crystal & symmetry & system & method & computed band gap [eV] \\
\hline
Sc2BiSbO8 & Cmmm, orthorhombic & (010) surface plane, t_film = 10.4 Å & PBEsol & 0.47 \\